Simulation summary

Calculations on the reaction C2H5S2* → C2H4 + HS* + S* at a full inhibitor layer of 1,2-ethanedithiol (bound by ethanedithiol → C2H5S2* + ½ H2; 3.2 per nm²) on bare (0001) face of ruthenium (1.57 nm² cell) with transition-state theory on r2SCAN+rVV10 (remark: this method missed its lab check on layers' densities and losses; other bonds change too; the products may lie far above their lowest places; with estimated vibrations) yield a log10 of the rate constant of the reverse reaction in s⁻¹ at 250 °C of -2.6.
With transition-state theory on HSE06-D3(BJ)//r2SCAN+rVV10, we obtain for the reaction O-H* + MoCl5 → O-MoCl4* + HCl at a full inhibitor layer of trimethoxy(propyl)silane (bound by Si(nPr)(OMe)3 + H* → SiC5H13O2* + CH4O; 2.3 per nm²), less one molecule per cell, on hydroxylated (-111) surface of monoclinic ZrO2, with 4.5 bridging OH groups per nm² (1.33 nm² cell, gas at 10 Pa) (remark: not checked against measurements; other bonds change too; with estimated vibrations) a log10 of the rate constant of the reverse reaction in s⁻¹ at 400 °C of 10.6 and a log10 of the reactive sticking probability at 400 °C of 0.0.
Calculations on the reaction O-H* + MoCl5 → O-MoCl4* + HCl on Si(100)-(2×1):OH,H (one pair per dimer, OH confined to one side of the dimer row) (1.18 nm² cell, gas at 10 Pa) with transition-state theory on rev-vdW-DF2//r2SCAN+rVV10 (remark: this method missed its lab check on sticking probabilities; a lower, reacted state exists; other bonds change too) yield a log10 of the rate constant of the reverse reaction in s⁻¹ at 250 °C of 11.4 and a log10 of the reactive sticking probability at 250 °C of 0.0.
With transition-state theory on optB88-vdW//r2SCAN+rVV10, we obtain for the reaction C4H9S* + H2O → BuSH + OH* at a full inhibitor layer of butanethiol (bound by BuSH + OH* → C4H9S* + H2O; 5.7 per nm²) on wurtzite CoO(0001) with 5.7 bridging OH per nm² (a model of cobalt's native oxide) (1.40 nm² cell, gas at 10 Pa) (remark: r2SCAN+rVV10 missed its lab check on layers' densities and losses; may be too slow, as its settled product isn't used; this method nearly closes the oxide's gap) a log10 of the rate constant of the reverse reaction in s⁻¹ at 250 °C of 11.2, an E_A (Arrhenius) for volatile product desorption at 250 °C of 1.30 eV, a log10 of the desorption rate constant of the gaseous product in s⁻¹ at 250 °C of 6.2 and a log10 of the reactive sticking probability at 250 °C of -11.8.
Calculations on the reaction 2 C8H17S* → C16H34S* + S* at a full inhibitor layer of 1-octanethiol (bound by OctSH → C8H17S* + ½ H2; 5.6 per nm²) on pristine TiN(100) (1.78 nm² cell) with transition-state theory on r2SCAN+rVV10 (remark: this method missed its lab check on layers' densities and losses; a higher saddle may lie on the way; other bonds change too; the products may lie far above their lowest places; with estimated vibrations) yield a log10 of the rate constant of the reverse reaction in s⁻¹ at 250 °C of 2.5.
With transition-state theory on HSE06-D3(BJ)//r2SCAN+rVV10, we obtain for the reaction Ru(EtCp)2 → C14H17Ru* + H* (by C-H scission; Ru(EtCp)2 = bis(ethylcyclopentadienyl)ruthenium) at a full inhibitor layer of acetic acid (bound by AcOH + OH* → C2H3O2* + H2O; 4.1 per nm²) on amorphous MoO3 slab with a surface OH density of 4.1 per nm², modeling the native oxide on molybdenum (1.46 nm² cell, gas at 10 Pa) (remark: not checked against measurements; a structure isn't fully relaxed; one patch of a glass that a learned potential made; other bonds change too; the reference layer relaxed to a lower form; with estimated vibrations) a log10 of the rate constant of the reverse reaction in s⁻¹ at 250 °C of 6.7.
Calculations on the reaction C10H23OSi* + H2 → C10H24OSi + H* at a full inhibitor layer of (dimethylamino)dimethyl(octyl)silane (bound by SiMe2(nOct)(NMe2) + H* → SiC10H23* + C2H7N; 2.7 per nm²) on OH-terminated amorphous Al2O3 (7.2 OH nm⁻²) (1.11 nm² cell, gas at 10 Pa) with transition-state theory on r2SCAN+rVV10 (remark: this method missed its lab check on layers' densities and losses; crowded by its periodic images; one patch of a glass that a learned potential made; the slab has a lower form) yield a log10 of the rate constant of the reverse reaction in s⁻¹ at 250 °C of 12.4 and a log10 of the reactive sticking probability at 250 °C of -19.6.
With transition-state theory on rev-vdW-DF2//r2SCAN+rVV10, we obtain for the reaction Ru(tmm)(CO)3 → Ru(tmm)(CO)2* + CO* (Ru(tmm)(CO)3 = tricarbonyl(trimethylenemethane)ruthenium) at a full inhibitor layer of imidazole (bound by imidazole → C3H3N2* + ½ H2; 6.1 per nm²) on bare Cu(111) (1.48 nm² cell, gas at 10 Pa) (remark: not checked against measurements; a higher saddle may lie on the way; a product has no bond to the surface, and might desorb; a surface atom is drawn up, over an unknown barrier; from a constrained structure, not a true saddle; with estimated vibrations) a log10 of the rate constant of the reverse reaction in s⁻¹ at 250 °C of 3.4.
Calculations on the reaction Hf(NMe2)4 → C8H23HfN4* + H* (by C-H scission; Hf(NMe2)4 = tetrakis(dimethylamido)hafnium) at a full inhibitor layer of pinacolborane (bound by HBpin → BC6H12O2* + ½ H2; 2.7 per nm²) on bare (110) face of tungsten (1.48 nm² cell, gas at 10 Pa) with transition-state theory on rev-vdW-DF2//r2SCAN+rVV10 (remark: not checked against measurements; a product has no bond to the surface, and might desorb; with estimated vibrations) yield a log10 of the rate constant of the reverse reaction in s⁻¹ at 250 °C of -1.1.
With transition-state theory on rev-vdW-DF2//r2SCAN+rVV10, we obtain for the reaction C4H10O3P* + H2O → BuPO3H2 + OH* at a full inhibitor layer of butylphosphonic acid (bound by BuPO3H2 → PC4H10O3* + ½ H2; 5.2 per nm²) on bare cubic TaN(100), distorted (1.54 nm² cell, gas at 10 Pa) (remark: r2SCAN+rVV10 missed its lab check on layers' densities and losses; other bonds change too; the ideal slab's distortion is peculiar to this cell; the reference surface relaxed to a lower form) a log10 of the rate constant of the reverse reaction in s⁻¹ at 250 °C of 10.8.
With transition-state theory on optB88-vdW//r2SCAN+rVV10, we obtain for the reaction [C5H7O2]* + HfCpCl3 → Cl* + [C5H7O2]Hf(C5H5)Cl2* (HfCpCl3 = trichloro(cyclopentadienyl)hafnium) at a full inhibitor layer of acetylacetone (enol) (bound by Hacac + OH* → C5H7O2* + H2O; 3.3 per nm²) on OH-terminated amorphous HfO2 (6.7 OH nm⁻²) (1.19 nm² cell, gas at 10 Pa) (remark: not checked against measurements; from a constrained structure, not a true saddle; in the adsorbed product the ligand only bridges to the surface; one patch of a glass that a learned potential made; the true top may be higher; with estimated vibrations) a log10 of the rate constant of the reverse reaction in s⁻¹ at 250 °C of 2.9.
Calculations on the reaction Ru(PhEt)(Et-chd) → Ru(PhEt)* + Et-chd* (Ru(PhEt)(Et-chd) = (1-ethyl-1,4-cyclohexadiene)(ethylbenzene)ruthenium) on bare (0001) face of cobalt (1.47 nm² cell, gas at 10 Pa) with transition-state theory on optB88-vdW//r2SCAN+rVV10 (remark: r2SCAN+rVV10 missed its lab check on sticking probabilities; from a constrained structure, not a true saddle; with estimated vibrations) yield a log10 of the rate constant of the reverse reaction in s⁻¹ at 250 °C of -7.8 and a log10 of the reactive sticking probability at 250 °C of 0.0.
Calculations on the reaction O-H* + NiCp2 → O-Ni(C5H5)* + CpH (NiCp2 = bis(cyclopentadienyl)nickel) on methylated a-SiO2 slab modeling SiOCH, bearing 2.8 Si-CH3 groups and 1.4 OH groups per nm² (1.45 nm² cell, gas at 10 Pa) with transition-state theory on optB88-vdW//r2SCAN+rVV10 (remark: r2SCAN+rVV10 missed its lab check on sticking probabilities; its electronic state is in doubt; one patch of a glass that a learned potential made; the slab may have a lower form) yield a log10 of the rate constant of the reverse reaction in s⁻¹ at 250 °C of 8.4.
Calculations on the reaction ZnEt2 → C4H9Zn* + H* (by C-H scission; ZnEt2 = diethylzinc) at a full inhibitor layer of butanethiol (bound by BuSH → C4H9S* + ½ H2; 5.9 per nm²) on bare Mo(110) (1.54 nm² cell, gas at 10 Pa) with transition-state theory on r2SCAN+rVV10 (remark: not checked against measurements; from a constrained structure, not a true saddle; other bonds change too; the inhibitors move aside, over an unknown barrier; the top may be a constrained point on the way into the layer; with estimated vibrations) yield a log10 of the rate constant of the reverse reaction in s⁻¹ at 250 °C of -1.9.
With transition-state theory on optB88-vdW//r2SCAN+rVV10, we obtain for the reaction Mo(PhEt)2 → C16H19Mo* + H* (by C-H scission; Mo(PhEt)2 = bis(ethylbenzene)molybdenum) on clean C54-TiSi2(001) (1.57 nm² cell, gas at 10 Pa) (remark: r2SCAN+rVV10 missed its lab check on sticking probabilities; a higher saddle may lie on the way; crowded by its periodic images; the slab has a lower form) a log10 of the rate constant of the reverse reaction in s⁻¹ at 250 °C of 7.1.
Calculations on the reaction C2H3O2* + H2 → AcOH + H* at a full inhibitor layer of acetic acid (bound by AcOH → C2H3O2* + ½ H2; 7.2 per nm²) on bare (111) face of platinum (1.67 nm² cell, gas at 10 Pa) with transition-state theory on optB88-vdW//r2SCAN+rVV10 (remark: r2SCAN+rVV10 missed its lab check on layers' densities and losses) yield a log10 of the rate constant of the reverse reaction in s⁻¹ at 250 °C of 4.7, an E_A (Arrhenius) for volatile product desorption at 250 °C of 0.55 eV, a log10 of the desorption rate constant of the gaseous product in s⁻¹ at 250 °C of 11.5 and a log10 of the reactive sticking probability at 250 °C of -5.4.
Calculations on the reaction Mo(PhEt)2 → Mo(PhEt)* + PhEt (Mo(PhEt)2 = bis(ethylbenzene)molybdenum) on 4H-SiC(0001), with one H on each top Si atom (0.98 nm² cell, gas at 10 Pa) with transition-state theory on optB88-vdW//r2SCAN+rVV10 (remark: r2SCAN+rVV10 missed its lab check on sticking probabilities; a lower path may exist; on the hexagonally stacked one of this polytype's two terraces) yield a log10 of the rate constant of the reverse reaction in s⁻¹ at 250 °C of 9.3.
Calculations on the reaction Mo(PhEt)(PhEt·H)* + H2 → MoH(PhEt)(PhEt·H)* + H* (with that H on an atom that held the fragment) on β-Si3N4(0001) with 6.0 OH and 6.0 NH per nm², carrying the product of O-H* + Mo(PhEt)2 → O-Mo(PhEt)(PhEt·H)* (1.50 nm² cell, gas at 10 Pa) with transition-state theory on rev-vdW-DF2//r2SCAN+rVV10 (remark: not checked against measurements; a lower path may exist; a product has no bond to the surface, and might desorb; other bonds change too; the reference surface relaxed to a lower form; the slab has a lower form; the surface rearranged as it relaxed) yield a log10 of the rate constant of the reverse reaction in s⁻¹ at 250 °C of 1.1.
With transition-state theory on r2SCAN+rVV10, we obtain for the reaction [C6H6N]* + Ru(tmm)(CO)3 → [C6H6N]Ru(tmm)(CO)2* + CO (Ru(tmm)(CO)3 = tricarbonyl(trimethylenemethane)ruthenium) at a full inhibitor layer of aniline (bound by aniline → C6H6N* + H*; 3.6 per nm²), less one molecule per cell, on bare CoSi2(111), ending in a Si-Co-Si trilayer (1.10 nm² cell, gas at 10 Pa) (remark: not checked against measurements; a lower path may exist; from a constrained structure, not a true saddle; with estimated vibrations) a log10 of the rate constant of the reverse reaction in s⁻¹ at 250 °C of -7.0 and a log10 of the reactive sticking probability at 250 °C of -23.5.